Computed values

| compound | symmetry | system | method | calculated band gap [eV] |
|---|---|---|---|---|
| (110)-oriented tetragonal ordered InP$_{0.5}$Sb$_{0.5}$ surface | I$\bar{4}$2d | 6.6 Å thick | HISS | 1.02 |
| tetragonal CoInSc$_{2}$ | P4/mmm | - | DFT (LDA) | 0.00 |